Relaxed structures from a DFT study of these cases:
- an N vacancy with added H near the interface of pseudomorphic Al0.25Ga0.75N on GaN(0001)
- an N vacancy near the interface of pseudomorphic Al0.25Ga0.75N on GaN(0001)

They can include metastable forms and reference structures, such as a clean host or a free molecule. Learned potentials proposed many of the starting structures, and made any amorphous part.

A periodic cell (Al20Ga140HN159, charge +4), relaxed in r2SCAN:
320
Lattice="12.7344 0 0 0 11.0283 0 0 0 25.7721" pbc="T T T"
N 3.181 1.839 0.683
N 6.366 1.84 0.728
N 9.55 1.839 0.682
N 12.733 1.842 0.73
N 1.588 4.595 0.73
N 4.775 4.595 0.728
N 7.958 4.595 0.728
N 11.144 4.595 0.728
N -0.001 7.351 0.681
N 3.18 7.354 0.727
N 6.366 7.353 0.681
N 9.551 7.354 0.726
N 1.592 10.11 0.728
N 4.772 10.108 0.726
N 7.959 10.109 0.725
N 11.14 10.11 0.726
Ga 1.595 0.923 1.35
Ga 4.769 0.922 1.347
Ga 7.963 0.922 1.347
Ga 11.136 0.923 1.349
Ga 9.55 3.671 1.349
Ga 4.779 6.438 1.347
Ga 7.953 6.438 1.347
Ga 11.146 6.437 1.349
Ga 6.366 9.185 1.347
Ga 12.733 9.185 1.346
Ga 3.182 3.671 1.351
Ga 6.366 3.677 1.359
Ga 12.733 3.677 1.364
Ga 1.585 6.437 1.351
Ga 3.182 9.191 1.359
Ga 9.549 9.191 1.357
N 1.59 0.924 3.309
N 4.771 0.923 3.303
N 7.958 0.923 3.303
N 11.14 0.924 3.308
N 3.18 3.678 3.31
N 6.365 3.679 3.311
N 9.55 3.678 3.308
N 12.733 3.679 3.321
N 1.588 6.435 3.31
N 4.776 6.437 3.303
N 7.954 6.438 3.303
N 11.142 6.436 3.308
N 3.182 9.193 3.311
N 6.365 9.191 3.303
N 9.548 9.194 3.309
N 12.732 9.191 3.303
Ga 3.184 1.84 3.929
Ga 6.365 1.84 3.926
Ga 9.546 1.84 3.928
Ga 12.732 1.84 3.933
Ga 1.591 4.598 3.933
Ga 4.775 4.6 3.925
Ga 7.956 4.6 3.925
Ga 11.139 4.598 3.932
Ga 3.184 7.355 3.926
Ga 6.365 7.356 3.929
Ga 9.546 7.356 3.924
Ga 12.732 7.357 3.928
Ga 1.59 10.111 3.925
Ga 4.775 10.113 3.926
Ga 7.955 10.113 3.926
Ga 11.14 10.111 3.924
N 3.184 1.842 5.894
N 6.364 1.843 5.89
N 9.545 1.841 5.892
N 12.732 1.844 5.911
N 1.589 4.6 5.912
N 4.775 4.601 5.891
N 7.954 4.602 5.889
N 11.141 4.599 5.91
N 3.184 7.359 5.891
N 6.365 7.358 5.891
N 9.545 7.358 5.889
N 12.732 7.361 5.894
N 1.59 10.112 5.89
N 4.774 10.115 5.89
N 7.955 10.114 5.89
N 11.139 10.112 5.89
Ga 1.598 0.918 6.497
Ga 4.777 0.921 6.506
Ga 7.952 0.921 6.505
Ga 11.13 0.918 6.497
Ga 3.192 3.677 6.498
Ga 6.365 3.679 6.504
Ga 9.537 3.677 6.496
Ga 12.731 3.681 6.509
Ga 1.592 6.45 6.497
Ga 4.776 6.439 6.504
Ga 7.954 6.439 6.505
Ga 11.136 6.449 6.495
Ga 3.185 9.198 6.504
Ga 6.364 9.195 6.506
Ga 9.543 9.196 6.504
Ga 12.731 9.2 6.504
N 1.601 0.916 8.475
N 4.774 0.925 8.477
N 7.953 0.925 8.475
N 11.127 0.917 8.474
N 3.194 3.677 8.478
N 6.364 3.679 8.478
N 9.532 3.677 8.473
N 4.775 6.439 8.475
N 7.954 6.439 8.476
N 1.592 6.457 8.477
N 11.133 6.456 8.471
N 3.185 9.201 8.478
N 6.364 9.197 8.475
N 9.542 9.199 8.478
N 12.731 9.202 8.476
N 12.731 3.683 8.55
Ga 12.731 1.79 9.031
Ga 1.634 4.629 9.028
Ga 11.09 4.63 9.028
Ga 3.191 1.837 9.086
Ga 6.365 1.841 9.09
Ga 9.536 1.839 9.085
Ga 4.785 4.607 9.085
Ga 7.945 4.607 9.086
Ga 3.197 7.369 9.081
Ga 6.365 7.363 9.088
Ga 9.533 7.367 9.087
Ga 12.726 7.37 9.078
Ga 1.593 10.106 9.089
Ga 4.78 10.118 9.091
Ga 7.949 10.118 9.09
Ga 11.133 10.106 9.088
N 3.181 1.844 11.067
N 6.364 1.841 11.064
N 9.546 1.844 11.061
N 12.731 1.819 11.072
N 1.61 4.622 11.082
N 4.773 4.606 11.066
N 7.957 4.606 11.063
N 11.114 4.618 11.067
N 3.19 7.364 11.057
N 6.364 7.361 11.059
N 9.543 7.358 11.063
N 12.722 7.368 11.055
N 1.585 10.118 11.069
N 4.778 10.122 11.064
N 7.95 10.12 11.062
N 11.139 10.118 11.065
Ga 12.727 3.685 11.183
Ga 1.588 6.486 11.638
Ga 1.606 0.918 11.673
Ga 4.781 0.922 11.689
Ga 7.949 0.921 11.688
Ga 11.117 0.917 11.669
Ga 3.205 3.671 11.654
Ga 6.367 3.676 11.659
Ga 9.526 3.671 11.664
Ga 4.781 6.446 11.678
Ga 7.948 6.444 11.68
Ga 11.133 6.464 11.665
Ga 3.191 9.205 11.661
Ga 6.365 9.196 11.686
Ga 9.536 9.201 11.661
Ga 12.727 9.206 11.683
N 9.534 3.635 13.644
N 6.362 3.664 13.623
N 1.552 6.517 13.62
N 11.167 6.471 13.649
N 3.193 9.21 13.625
N 9.531 9.206 13.622
N 1.628 0.947 13.664
N 7.988 0.946 13.661
N 11.095 0.941 13.652
N 4.737 0.95 13.666
N 3.182 3.645 13.658
N 4.802 6.452 13.662
N 7.921 6.454 13.657
N 6.363 9.161 13.658
N 12.726 9.167 13.663
Al 3.197 1.838 14.277
Ga 6.367 1.831 14.282
Al 9.529 1.835 14.284
Ga 4.829 4.61 14.268
Ga 7.901 4.61 14.274
Ga 1.873 4.817 14.256
Ga 3.232 7.409 14.277
Al 6.365 7.368 14.266
Ga 9.495 7.406 14.284
Al 12.718 7.379 14.276
Ga 1.61 10.065 14.288
Ga 4.789 10.121 14.274
Ga 7.94 10.124 14.282
Ga 11.109 10.065 14.286
Ga 12.722 1.469 14.401
Ga 10.79 4.797 14.391
N 1.314 4.616 16.062
N 3.194 1.838 16.174
N 9.543 1.838 16.167
N 6.366 1.875 16.241
N 12.72 1.873 16.235
N 4.87 4.587 16.227
N 7.942 4.59 16.221
N 11.089 4.602 16.23
N 6.365 7.347 16.158
N 3.176 7.37 16.228
N 9.543 7.399 16.23
N 12.727 7.354 16.16
N 1.622 10.103 16.237
N 4.743 10.067 16.228
N 7.984 10.091 16.233
N 11.105 10.092 16.233
H 1.907 3.81 16.276
Al 12.571 3.661 16.846
Ga 1.618 0.913 16.907
Ga 4.819 0.852 16.871
Ga 7.958 0.907 16.869
Ga 11.085 0.898 16.894
Ga 9.494 3.643 16.896
Al 6.444 3.672 16.86
Ga 7.948 6.448 16.867
Ga 1.57 6.502 16.885
Ga 4.795 6.454 16.878
Ga 11.131 6.488 16.891
Al 3.184 9.188 16.86
Ga 6.375 9.171 16.862
Al 9.536 9.197 16.861
Ga 12.727 9.198 16.869
Ga 3.638 3.455 17.055
N 6.366 3.674 18.735
N 12.724 3.673 18.698
N 3.179 9.182 18.735
N 9.549 9.19 18.736
N 1.622 0.938 18.821
N 4.74 0.932 18.805
N 7.99 0.936 18.807
N 11.107 0.935 18.813
N 9.547 3.634 18.816
N 1.558 6.434 18.794
N 7.925 6.449 18.805
N 4.809 6.45 18.81
N 11.172 6.451 18.81
N -0.001 9.146 18.803
N 6.366 9.15 18.802
N 3.211 3.623 18.853
Ga 6.372 1.84 19.445
Al 9.543 1.831 19.444
Ga 12.726 1.842 19.443
Ga 1.571 4.583 19.424
Ga 11.139 4.595 19.445
Ga 3.188 7.357 19.443
Al 6.373 7.357 19.434
Ga 9.542 7.364 19.443
Al 12.729 7.351 19.436
Ga 1.595 10.091 19.445
Ga 4.771 10.091 19.441
Ga 7.963 10.103 19.438
Ga 11.132 10.095 19.444
Al 3.185 1.8 19.476
Ga 4.822 4.618 19.489
Ga 7.954 4.598 19.45
N 3.184 1.829 21.329
N 9.55 1.835 21.312
N 0.003 7.347 21.304
N 6.367 7.349 21.307
N -0.001 1.876 21.373
N 6.365 1.874 21.379
N 1.56 4.566 21.356
N 4.813 4.577 21.401
N 7.926 4.574 21.381
N 11.177 4.573 21.373
N 3.181 7.385 21.375
N 9.551 7.388 21.377
N 1.623 10.087 21.378
N 4.741 10.086 21.376
N 7.991 10.088 21.376
N 11.111 10.087 21.378
Ga 1.592 0.917 22.009
Ga 4.774 0.914 22.011
Ga 7.966 0.919 22.003
Ga 11.133 0.92 22.003
Al 0 3.673 21.999
Ga 3.182 3.664 22.008
Al 6.373 3.67 22.012
Ga 9.551 3.664 22.004
Ga 1.584 6.431 21.999
Ga 4.785 6.445 22.012
Ga 7.951 6.437 22.004
Ga 11.149 6.436 22.001
Al 3.182 9.187 22
Ga 6.369 9.18 22.001
Al 9.549 9.189 21.999
Ga 12.733 9.177 22.003
N 1.623 0.937 23.946
N 4.741 0.937 23.947
N 7.993 0.938 23.943
N 11.108 0.938 23.942
N 3.181 3.636 23.944
N 9.552 3.636 23.943
N 0.001 3.676 23.877
N 6.368 3.674 23.887
N 1.556 6.448 23.938
N 4.809 6.454 23.948
N 7.924 6.452 23.943
N 11.177 6.451 23.94
N -0.001 9.147 23.942
N 6.366 9.149 23.941
N 3.182 9.188 23.879
N 9.55 9.189 23.879
Al 3.182 1.836 24.563
Ga 6.368 1.84 24.558
Al 9.551 1.837 24.562
Ga 12.732 1.843 24.557
Ga 1.586 4.591 24.558
Ga 4.779 4.592 24.556
Ga 7.956 4.593 24.557
Ga 11.147 4.592 24.555
Al -0.001 7.35 24.561
Ga 3.181 7.356 24.555
Al 6.368 7.353 24.563
Ga 9.551 7.357 24.553
Ga 1.595 10.104 24.555
Ga 4.77 10.103 24.555
Ga 7.963 10.106 24.553
Ga 11.137 10.106 24.553

A periodic cell (Al20Ga140HN159, charge +4), relaxed in r2SCAN:
320
Lattice="12.7344 0 0 0 11.0283 0 0 0 25.7721" pbc="T T T"
N -0.001 1.843 0.727
N 3.181 1.84 0.679
N 6.366 1.842 0.722
N 9.551 1.84 0.68
N 1.588 4.596 0.726
N 4.775 4.596 0.723
N 7.957 4.596 0.723
N 11.144 4.596 0.726
N -0.001 7.354 0.68
N 3.182 7.356 0.723
N 6.366 7.354 0.676
N 9.551 7.356 0.723
N 1.592 10.112 0.724
N 4.773 10.11 0.722
N 7.96 10.11 0.722
N 11.14 10.112 0.724
Ga 1.596 0.924 1.348
Ga 4.769 0.924 1.343
Ga 7.962 0.924 1.343
Ga 11.136 0.924 1.348
Ga 3.182 3.672 1.347
Ga 9.55 3.672 1.347
Ga 1.586 6.438 1.347
Ga 4.78 6.439 1.343
Ga 7.952 6.439 1.343
Ga 11.146 6.438 1.347
Ga -0.001 9.187 1.345
Ga 6.366 9.186 1.343
Ga 6.366 3.678 1.355
Ga 12.733 3.678 1.362
Ga 3.183 9.192 1.355
Ga 9.549 9.192 1.355
N 1.591 0.923 3.307
N 4.772 0.922 3.3
N 7.959 0.922 3.3
N 11.141 0.923 3.307
N 3.181 3.677 3.306
N 6.366 3.678 3.307
N 9.551 3.677 3.306
N 12.733 3.678 3.319
N 1.589 6.435 3.307
N 4.776 6.437 3.299
N 7.955 6.437 3.299
N 11.143 6.435 3.307
N 3.182 9.193 3.307
N 6.366 9.191 3.299
N 9.549 9.193 3.307
N 12.733 9.19 3.301
Ga -0.001 1.839 3.931
Ga 3.185 1.839 3.926
Ga 6.366 1.839 3.923
Ga 9.547 1.839 3.926
Ga 1.592 4.597 3.93
Ga 4.775 4.599 3.921
Ga 7.957 4.599 3.921
Ga 11.14 4.597 3.93
Ga -0.001 7.356 3.926
Ga 3.185 7.354 3.922
Ga 6.366 7.355 3.926
Ga 9.547 7.354 3.922
Ga 1.591 10.11 3.923
Ga 4.776 10.112 3.923
Ga 7.956 10.112 3.923
Ga 11.142 10.11 3.924
N -0.001 1.84 5.909
N 3.185 1.838 5.89
N 6.366 1.84 5.887
N 9.547 1.838 5.89
N 1.59 4.596 5.908
N 4.776 4.598 5.886
N 7.956 4.598 5.886
N 11.142 4.596 5.908
N -0.001 7.358 5.892
N 3.185 7.355 5.888
N 6.366 7.354 5.888
N 9.547 7.355 5.888
N 1.591 10.109 5.89
N 4.775 10.111 5.887
N 7.957 10.111 5.887
N 11.141 10.109 5.89
Ga 1.6 0.914 6.496
Ga 4.778 0.918 6.503
Ga 7.953 0.918 6.503
Ga 11.132 0.914 6.496
Ga 3.193 3.674 6.494
Ga 6.366 3.677 6.501
Ga 9.539 3.674 6.494
Ga 12.733 3.678 6.507
Ga 1.594 6.446 6.494
Ga 4.777 6.436 6.502
Ga 7.955 6.436 6.502
Ga 11.138 6.446 6.494
Ga -0.001 9.196 6.504
Ga 3.187 9.193 6.503
Ga 6.366 9.191 6.502
Ga 9.545 9.193 6.503
N 1.602 0.911 8.475
N 4.776 0.92 8.473
N 7.956 0.92 8.473
N 11.129 0.911 8.475
N 3.196 3.672 8.472
N 6.366 3.676 8.473
N 9.535 3.672 8.472
N 12.733 3.677 8.546
N 4.776 6.434 8.472
N 7.956 6.434 8.472
N 1.594 6.451 8.472
N 11.138 6.451 8.472
N 3.186 9.193 8.477
N 6.366 9.191 8.47
N 9.546 9.193 8.477
N 12.733 9.195 8.48
Ga -0.001 1.786 9.029
Ga 1.638 4.624 9.027
Ga 11.094 4.624 9.027
Ga 3.193 1.834 9.084
Ga 6.366 1.838 9.085
Ga 9.539 1.834 9.084
Ga 4.786 4.602 9.083
Ga 7.946 4.602 9.083
Ga -0.001 7.361 9.082
Ga 3.196 7.36 9.084
Ga 6.366 7.358 9.084
Ga 9.536 7.36 9.084
Ga 1.596 10.1 9.088
Ga 4.782 10.112 9.085
Ga 7.95 10.112 9.085
Ga 11.136 10.1 9.088
N -0.001 1.814 11.076
N 3.182 1.839 11.066
N 6.366 1.837 11.057
N 9.55 1.839 11.066
N 1.614 4.612 11.067
N 4.774 4.599 11.059
N 7.959 4.599 11.059
N 11.118 4.611 11.067
N 3.186 7.35 11.061
N -0.001 7.354 11.063
N 6.366 7.355 11.055
N 9.546 7.35 11.061
N 1.589 10.111 11.071
N 4.78 10.113 11.057
N 7.952 10.113 11.057
N 11.143 10.111 11.071
Ga -0.001 3.68 11.188
Ga 1.61 0.912 11.666
Ga 4.784 0.914 11.678
Ga 7.948 0.914 11.678
Ga 11.122 0.912 11.666
Ga 3.203 3.67 11.662
Ga 6.366 3.673 11.656
Ga 9.529 3.67 11.663
Ga 4.784 6.437 11.676
Ga 7.949 6.437 11.676
Ga 1.594 6.458 11.665
Ga 11.138 6.458 11.665
Ga -0.001 9.193 11.679
Ga 3.197 9.192 11.654
Ga 6.366 9.189 11.682
Ga 9.535 9.192 11.654
N 4.744 0.939 13.649
N 7.988 0.939 13.649
N 3.189 3.638 13.647
N 9.543 3.637 13.647
N 6.366 3.662 13.618
N 1.56 6.468 13.649
N 11.172 6.468 13.649
N 3.205 9.193 13.618
N 9.526 9.193 13.618
N 1.636 0.932 13.67
N 11.096 0.932 13.67
N 4.81 6.447 13.653
N 7.922 6.447 13.653
N 6.366 9.157 13.654
N 12.733 9.154 13.666
Al 3.215 1.839 14.265
Ga 6.366 1.831 14.268
Al 9.517 1.839 14.265
Ga 4.832 4.607 14.28
Ga 7.9 4.606 14.281
Al -0.001 7.358 14.283
Ga 3.237 7.39 14.277
Al 6.366 7.363 14.263
Ga 9.495 7.39 14.277
Ga 1.629 10.036 14.271
Ga 11.103 10.036 14.271
Ga 4.795 10.119 14.276
Ga 7.937 10.119 14.276
Ga -0.001 1.369 14.419
Ga 1.917 4.788 14.39
Ga 10.815 4.789 14.39
N 3.245 1.86 16.146
N 9.488 1.86 16.147
N -0.001 1.929 16.247
N 6.366 1.887 16.221
N 1.566 4.588 16.223
N 4.806 4.58 16.228
N 7.926 4.58 16.228
N 11.165 4.588 16.223
N -0.001 7.367 16.165
N 3.187 7.379 16.224
N 6.366 7.351 16.154
N 9.545 7.379 16.224
N 1.637 10.079 16.225
N 4.746 10.093 16.23
N 7.986 10.093 16.23
N 11.095 10.079 16.225
Ga 1.886 0.817 16.913
Ga 10.846 0.817 16.913
Ga 4.827 0.913 16.864
Ga 7.905 0.913 16.865
Ga 3.221 3.666 16.892
Al 6.366 3.679 16.857
Ga 9.511 3.666 16.892
Al 12.733 3.752 16.865
Ga 4.794 6.437 16.864
Ga 7.938 6.437 16.864
Ga 1.586 6.485 16.887
Ga 11.146 6.486 16.887
Ga -0.001 9.193 16.878
Al 3.216 9.163 16.857
Ga 6.366 9.174 16.858
Al 9.516 9.163 16.857
H -0.001 1.351 17.092
N 6.366 3.679 18.732
N 12.733 3.682 18.719
N 3.182 9.192 18.73
N 9.55 9.192 18.73
N 1.63 0.939 18.796
N 4.742 0.941 18.8
N 7.99 0.941 18.8
N 11.102 0.939 18.796
N 3.181 3.642 18.809
N 9.551 3.642 18.809
N 1.557 6.455 18.807
N 4.807 6.454 18.8
N 7.925 6.454 18.8
N 11.175 6.455 18.807
N 6.366 9.154 18.799
N 12.733 9.157 18.805
Al 3.2 1.848 19.448
Al 9.532 1.848 19.448
Ga -0.001 1.862 19.449
Ga 6.366 1.852 19.441
Ga 1.589 4.599 19.444
Ga 4.789 4.601 19.44
Ga 7.943 4.601 19.44
Ga 11.143 4.599 19.444
Al -0.001 7.355 19.439
Ga 3.192 7.361 19.44
Al 6.366 7.357 19.428
Ga 9.54 7.361 19.44
Ga 1.601 10.089 19.45
Ga 4.773 10.105 19.435
Ga 7.959 10.105 19.435
Ga 11.131 10.089 19.45
N 3.182 1.841 21.309
N 9.55 1.841 21.309
N -0.001 7.356 21.306
N 6.366 7.354 21.301
N -0.001 1.878 21.367
N 6.366 1.878 21.375
N 1.556 4.578 21.373
N 4.807 4.578 21.374
N 7.925 4.578 21.374
N 11.176 4.578 21.373
N 3.182 7.392 21.373
N 9.55 7.392 21.373
N 1.623 10.094 21.376
N 4.741 10.093 21.371
N 7.991 10.093 21.371
N 11.109 10.093 21.376
Ga 1.601 0.924 22.004
Ga 4.77 0.923 22
Ga 7.962 0.923 22
Ga 11.131 0.924 22.004
Ga 3.184 3.673 22.002
Al 6.366 3.679 21.997
Ga 9.548 3.673 22.002
Al 12.733 3.681 22
Ga 1.584 6.441 22.001
Ga 4.784 6.441 21.998
Ga 7.949 6.44 21.998
Ga 11.148 6.441 22.001
Ga -0.001 9.183 22.005
Al 3.186 9.192 21.997
Ga 6.366 9.183 21.995
Al 9.546 9.192 21.998
N 1.624 0.942 23.939
N 4.739 0.941 23.939
N 7.993 0.941 23.939
N 11.108 0.942 23.939
N 3.181 3.639 23.94
N 9.55 3.639 23.94
N 6.366 3.679 23.876
N 12.733 3.677 23.877
N 1.555 6.454 23.939
N 4.808 6.456 23.938
N 7.923 6.455 23.938
N 11.177 6.455 23.939
N 3.182 9.193 23.876
N 6.366 9.153 23.936
N 9.55 9.192 23.876
N 12.733 9.152 23.941
Ga 4.771 10.108 24.55
Ga 7.961 10.108 24.55
Ga -0.001 1.846 24.556
Al 3.183 1.841 24.56
Ga 6.366 1.846 24.55
Al 9.549 1.841 24.56
Ga 1.586 4.595 24.554
Ga 4.779 4.596 24.551
Ga 7.953 4.596 24.551
Ga 11.146 4.595 24.554
Al -0.001 7.353 24.56
Ga 3.183 7.359 24.551
Al 6.366 7.355 24.556
Ga 9.549 7.359 24.551
Ga 1.596 10.109 24.553
Ga 11.136 10.108 24.553

A periodic cell (Al20Ga140HN159, charge +4), relaxed in r2SCAN:
320
Lattice="12.7344 0 0 0 11.0283 0 0 0 25.7721" pbc="T T T"
N 0 1.842 0.729
N 3.183 1.838 0.675
N 6.366 1.839 0.715
N 9.55 1.84 0.681
N 1.587 4.592 0.729
N 4.776 4.594 0.718
N 7.959 4.593 0.723
N 11.145 4.593 0.732
N 12.732 7.349 0.681
N 3.183 7.353 0.718
N 6.366 7.352 0.671
N 9.552 7.352 0.724
N 1.594 10.109 0.718
N 4.774 10.107 0.715
N 7.959 10.107 0.716
N 11.14 10.109 0.72
Ga 1.599 0.92 1.332
Ga 4.772 0.919 1.329
Ga 7.96 0.919 1.328
Ga 11.137 0.92 1.333
Ga 3.186 3.669 1.332
Ga 6.365 3.673 1.339
Ga 9.55 3.671 1.339
Ga 1.589 6.436 1.332
Ga 4.782 6.436 1.329
Ga 7.95 6.437 1.329
Ga 11.146 6.435 1.339
Ga 0 9.186 1.327
Ga 3.186 9.19 1.34
Ga 6.366 9.184 1.33
Ga 9.548 9.191 1.341
Ga -0.001 3.676 1.355
N 1.596 0.917 3.299
N 4.778 0.917 3.289
N 7.958 0.916 3.289
N 11.143 0.915 3.3
N 0.001 3.675 3.335
N 3.188 3.672 3.298
N 6.369 3.671 3.296
N 9.555 3.674 3.316
N 1.596 6.433 3.299
N 4.782 6.433 3.289
N 7.955 6.434 3.291
N 11.145 6.428 3.317
N 0.002 9.188 3.289
N 3.188 9.189 3.297
N 6.368 9.186 3.291
N 9.55 9.19 3.298
Ga 0.004 1.822 3.907
Ga 3.193 1.833 3.908
Ga 6.368 1.834 3.911
Ga 9.545 1.825 3.904
Ga 1.608 4.599 3.907
Ga 4.783 4.597 3.906
Ga 7.95 4.599 3.903
Ga 11.141 4.595 3.921
Ga 0.009 7.358 3.904
Ga 3.195 7.354 3.907
Ga 6.367 7.354 3.916
Ga 9.54 7.356 3.903
Ga 1.597 10.102 3.906
Ga 4.78 10.108 3.911
Ga 7.955 10.107 3.911
Ga 11.143 10.1 3.908
N 0.006 1.819 5.906
N 3.196 1.832 5.873
N 6.371 1.837 5.879
N 9.544 1.819 5.872
N 1.61 4.597 5.905
N 4.787 4.598 5.873
N 7.951 4.599 5.873
N 0.013 7.363 5.872
N 3.198 7.352 5.873
N 6.371 7.35 5.881
N 9.54 7.356 5.874
N 1.6 10.098 5.873
N 4.782 10.107 5.878
N 7.957 10.105 5.879
N 11.144 10.096 5.876
N 11.15 4.59 5.979
Ga 0.045 3.649 6.414
Ga 9.497 3.639 6.449
Ga 11.145 6.496 6.448
Ga 1.625 0.896 6.478
Ga 4.787 0.911 6.498
Ga 7.947 0.905 6.5
Ga 11.125 0.896 6.479
Ga 3.22 3.662 6.478
Ga 6.365 3.67 6.497
Ga 4.784 6.432 6.498
Ga 7.953 6.434 6.498
Ga 1.607 6.458 6.478
Ga 0.008 9.2 6.497
Ga 3.198 9.188 6.495
Ga 6.368 9.186 6.5
Ga 9.543 9.194 6.498
N 1.627 0.891 8.445
N 11.116 0.888 8.447
N 3.227 3.66 8.444
N 1.605 6.47 8.446
N 4.785 0.916 8.465
N 7.959 0.913 8.468
N 6.381 3.668 8.469
N 9.526 3.651 8.461
N 4.783 6.428 8.467
N 7.962 6.427 8.468
N 11.147 6.468 8.461
N 0.003 9.191 8.469
N 3.2 9.19 8.466
N 6.37 9.186 8.467
N 9.545 9.181 8.471
Ga 11.115 4.61 8.606
N 0.026 3.661 8.669
Ga 0.004 1.686 9.007
Ga 1.726 4.666 9.007
Ga 3.204 1.827 9.085
Ga 6.371 1.831 9.094
Ga 9.541 1.811 9.093
Ga 4.806 4.597 9.089
Ga 7.946 4.603 9.094
Ga 0.018 7.366 9.091
Ga 3.214 7.368 9.091
Ga 6.369 7.355 9.092
Ga 9.527 7.356 9.094
Ga 1.611 10.085 9.09
Ga 4.789 10.111 9.092
Ga 7.951 10.105 9.092
Ga 11.133 10.08 9.093
Ga 0.058 3.642 10.851
N 0.002 1.772 11.013
N 1.649 4.626 11.012
N 3.182 1.84 11.052
N 6.367 1.834 11.06
N 9.548 1.833 11.059
N 4.778 4.598 11.057
N 7.963 4.6 11.06
N 9.544 7.346 11.061
N 0.001 7.355 11.058
N 3.185 7.35 11.059
N 6.368 7.352 11.056
N 1.594 10.105 11.058
N 4.779 10.113 11.058
N 7.951 10.109 11.057
N 11.141 10.107 11.062
N 11.207 4.558 11.429
Ga 1.61 0.909 11.672
Ga 4.778 0.915 11.695
Ga 7.943 0.906 11.7
Ga 11.13 0.912 11.678
Ga 9.47 3.63 11.709
Ga 3.201 3.668 11.671
Ga 6.357 3.668 11.673
Ga 1.596 6.447 11.676
Ga 4.78 6.436 11.69
Ga 7.944 6.438 11.702
Ga 11.138 6.524 11.709
Ga 0.005 9.203 11.694
Ga 3.195 9.192 11.672
Ga 6.362 9.188 11.697
Ga 9.535 9.201 11.675
H 11.487 4.396 12.401
N 1.621 0.938 13.645
N 3.174 3.638 13.644
N 6.352 3.665 13.624
N 1.544 6.46 13.649
N 3.188 9.2 13.624
N 9.528 9.209 13.626
N 4.731 0.946 13.658
N 7.986 0.948 13.661
N 11.097 0.946 13.65
N 9.517 3.64 13.683
N 4.798 6.451 13.658
N 7.916 6.453 13.666
N 11.151 6.484 13.683
N 6.359 9.162 13.659
N 12.726 9.153 13.662
Al 3.187 1.835 14.288
Ga 6.356 1.831 14.295
Al 9.526 1.832 14.307
Ga 4.814 4.607 14.293
Ga 7.875 4.609 14.311
Ga 3.221 7.397 14.293
Al 6.354 7.369 14.279
Ga 9.482 7.417 14.312
Al 12.726 7.366 14.307
Ga 1.609 10.061 14.295
Ga 4.78 10.123 14.291
Ga 7.933 10.126 14.295
Ga 11.112 10.063 14.297
Ga 12.729 1.474 14.409
Ga 1.9 4.782 14.408
Ga 10.755 4.819 14.477
N 3.175 1.843 16.165
N 9.54 1.841 16.18
N 6.358 1.879 16.238
N 12.724 1.879 16.235
N 1.55 4.585 16.235
N 4.792 4.58 16.234
N 7.916 4.582 16.248
N 3.171 7.391 16.234
N 6.356 7.354 16.163
N 9.539 7.395 16.248
N 12.726 7.363 16.179
N 1.614 10.101 16.235
N 4.735 10.095 16.236
N 7.979 10.095 16.239
N 11.102 10.1 16.238
N 11.15 4.591 16.273
Ga 1.626 0.917 16.894
Ga 4.77 0.919 16.868
Ga 7.941 0.918 16.875
Ga 11.092 0.915 16.9
Ga 3.202 3.649 16.894
Ga 9.499 3.644 16.915
Al 6.352 3.674 16.869
Al 12.724 3.682 16.855
Ga 4.777 6.443 16.871
Ga 7.932 6.446 16.881
Ga 1.574 6.478 16.898
Ga 11.143 6.492 16.915
Al 3.183 9.197 16.863
Ga 6.356 9.185 16.866
Al 9.532 9.202 16.871
Ga 12.727 9.201 16.879
N 6.357 3.68 18.742
N 12.725 3.68 18.721
N 3.173 9.193 18.738
N 9.545 9.196 18.744
N 1.616 0.943 18.814
N 4.733 0.942 18.806
N 7.984 0.942 18.811
N 11.103 0.943 18.819
N 3.173 3.642 18.814
N 9.54 3.641 18.829
N 1.55 6.455 18.817
N 4.799 6.455 18.807
N 7.918 6.456 18.814
N 11.168 6.459 18.829
N 6.359 9.156 18.806
N 12.727 9.158 18.812
Al 3.181 1.839 19.438
Ga 6.358 1.848 19.436
Al 9.537 1.837 19.445
Ga 12.727 1.851 19.441
Ga 1.576 4.594 19.44
Ga 4.777 4.599 19.439
Ga 7.936 4.599 19.445
Ga 11.142 4.594 19.443
Ga 3.182 7.366 19.439
Al 6.358 7.358 19.43
Ga 9.535 7.368 19.446
Al 12.729 7.361 19.445
Ga 1.593 10.105 19.441
Ga 4.763 10.109 19.431
Ga 7.954 10.109 19.436
Ga 11.128 10.105 19.445
N 3.177 1.841 21.309
N 9.546 1.84 21.315
N 6.361 7.354 21.306
N 12.73 7.356 21.315
N 6.361 1.878 21.377
N 12.729 1.881 21.377
N 1.551 4.578 21.376
N 4.801 4.578 21.378
N 7.92 4.579 21.382
N 11.172 4.578 21.379
N 3.177 7.392 21.377
N 9.545 7.392 21.383
N 1.619 10.094 21.379
N 4.736 10.092 21.373
N 7.986 10.092 21.377
N 11.105 10.093 21.382
Ga 1.594 0.926 21.994
Ga 4.764 0.924 21.99
Ga 7.959 0.924 21.994
Ga 11.131 0.926 21.997
Ga 3.178 3.67 21.994
Al 6.361 3.677 21.993
Ga 9.545 3.67 21.996
Al 12.729 3.679 21.998
Ga 1.581 6.439 21.996
Ga 4.778 6.44 21.992
Ga 7.944 6.44 21.995
Ga 11.144 6.44 21.997
Al 3.179 9.193 21.99
Ga 6.361 9.184 21.988
Al 9.544 9.193 21.994
Ga 12.73 9.186 21.998
N 1.622 0.941 23.94
N 4.737 0.94 23.936
N 7.991 0.941 23.94
N 11.106 0.941 23.943
N 3.179 3.638 23.94
N 9.549 3.638 23.943
N 6.364 3.678 23.877
N 12.731 3.677 23.882
N 1.554 6.452 23.942
N 4.806 6.454 23.937
N 7.922 6.454 23.941
N 11.174 6.452 23.943
N 3.18 9.191 23.874
N 6.364 9.151 23.935
N 9.548 9.191 23.878
N 12.731 9.15 23.943
Al 3.181 1.839 24.549
Ga 6.364 1.843 24.538
Ga 12.732 1.844 24.546
Ga 1.585 4.593 24.546
Ga 4.776 4.594 24.539
Ga 7.952 4.593 24.542
Ga 11.144 4.593 24.547
Ga 3.181 7.358 24.539
Al 6.364 7.354 24.547
Ga 9.548 7.357 24.543
Ga 1.594 10.108 24.54
Ga 4.769 10.107 24.537
Ga 7.958 10.107 24.538
Ga 11.135 10.108 24.541
Al 9.548 1.84 24.552
Al 12.731 7.352 24.553
